{"compound": "tetragonal Ru2CuAl3", "space_group": "P4/mmm", "method": "PET-OMat-S (machine-learned potential)", "volume [Å³/atom]": 14}
{"compound": "orthorhombic Sr2Pd2Ga", "space_group": "Fdd2", "method": "PBEsol", "volume [Å³/atom]": 24}
{"compound": "rhombohedral In3Ga4P4As3", "space_group": "R3m", "system": "neutral indium on the arsenic site (InAs) (next to 1 Ga and 3 In), 42-atom supercell, elemental reference states", "method": "GAM", "remark": "doubtful: it includes the strain energy of another functional's geometry", "formation energy [eV]": 2.7}
{"compound": "monoclinic HfTiS2Se2", "space_group": "Pm", "system": "neutral sulfur-site vacancy (VS) (next to 1 Hf and 2 Ti), supercell of 24 atoms", "method": "r²SCAN+D3(BJ)", "density of states within about 0.4 eV of the Fermi level [states/eV per atom]": 0.406}
{"compound": "orthorhombic La2IrPt3Ga4", "space_group": "C222", "system": "lead substitutional on gallium (PbGa) (site 2 of 3), 1-in-12 replacement", "method": "MS-B86bl", "remark": "doubtful: it includes the strain energy of another functional's geometry", "substitution energy [eV]": 1.3}
{"compound": "CaCu2In", "space_group": "Pmma", "system": "neutral Ca vacancy, 32-atom cell, from the pure elements", "method": "PBEsol", "formation energy [eV]": 2.4}
{"compound": "hexagonal perovskite Ba5Nb4O15", "system": "sodium substitutional on barium (NaBa) (site 3 of 3), 1-in-5 replacement", "method": "r²SCAN+D3(BJ)-ATM", "net spin moment of the cell [μB]": 0.997, "largest spin moment on one atom [μB]": 0.168}
{"compound": "triclinic CaNbO4 (110)", "space_group": "P-1", "system": "7.5 Å thick layer", "method": "HSE06", "electron affinity [eV]": 2.4}